Simulation summary

When rutile-type SiO2 (-3% uniaxial strain along [100]) is calculated with DFT (PBEsol), the strain energy E_s is 7.267 meV/atom and the axial stress under uniaxial loading (tensile positive) is -9.912 GPa.
We ran PET-MAD-S 1.6 (machine-learned potential) on ZnSiAs2 in No. 160 (+2% biaxial strain in the (11-20) plane) (remark: without LO-TO splitting) and found that its highest optical phonon frequency at Γ is 434 cm-1.